First-principles data

The recoil ejection of O from the surface of O-modified Al(110) (2.2 O nm⁻² added to the bare surface) (oxygen at the very top of the slab, attached through 3 O–Al bonds, recoiling perpendicularly outward, 0 K, 0.90 nm² cell) was studied in r²SCAN molecular dynamics (remark: not checked against measurements), where its estimated residual outward kinetic energy of O after escape, for a recoil energy of 9.691 eV equals 0.81 eV and its estimated residual outward kinetic energy of O after escape, for a recoil energy of 10.64 eV equals 2.08 eV.